DFT results

When the gas-phase oxidative addition of CH4 to Co(CH2CHCH2)(CO)2 to form CoH(CH2CHCH2)(CH3)(CO)2 is calculated with PBE0-D3(BJ)//ωB97X-D3(BJ) (remark: the same calculation in ωB97M-V missed its lab check on transition metals' reaction enthalpies; a species has a lower, rearranged form; the path may end in a higher isomer of the product), the reaction enthalpy ΔHr (298 K) is 113.3 kJ/mol.

When the gas-phase protolysis WCl4I + HI → WCl3I2 + HCl is calculated with ωB97M-V//ωB97X-D3(BJ) (remark: this method missed its lab check on transition metals' reaction enthalpies; strong spin-orbit coupling is left out), the reaction enthalpy ΔHr (298 K) is 5.1 kJ/mol, the ΔrG(100 °C, 1 bar) is 6.7 kJ/mol, the ΔrG(200 °C, 1 bar) is 7.3 kJ/mol, the ΔrG(300 °C, 1 bar) is 7.8 kJ/mol and the ΔrG(400 °C, 1 bar) is 8.4 kJ/mol.

When the gas-phase abstraction Ti(CH3CH(CH3)O)4 + H → Ti(CH3CH(CH2)O)(CH3CH(CH3)O)3 + H2 is calculated with PBE0-D3(BJ)//ωB97X-D3(BJ) (remark: the same calculation in ωB97M-V missed its lab check on transition metals' reaction enthalpies), the reaction enthalpy ΔHr (298 K) is 0.3 kJ/mol.

When gas-phase ligand exchange between ZrH2Cl2 and AlH3 to form ZrH3Cl and AlH2Cl is calculated with PW6B95-D3(BJ)//ωB97X-D3(BJ) (remark: not checked against measurements), the reaction enthalpy ΔHr (298 K) is 57.1 kJ/mol.